DFT results

Calculations on 1L Ga2Se2Te (α-In2Se3 prototype, bottom→top Se-Ga-Se-Ga-Te) (relaxed from a polar start, tetrahedral metal below and octahedral metal above) with r2SCAN+rVV10 (remark: not checked against measurements; another form is lower than the polar one) yield a length of the shortest Ga–Se bond at the 4-coordinated Ga site of 2.33 Å, a d_max(Ga–Se) for 4-coordinated Ga of 2.50 Å, a Ga-Te bond length (6-coordinated Ga) of 2.67 Å and a Ga-Se bond length (6-coordinated Ga) of 2.74 Å.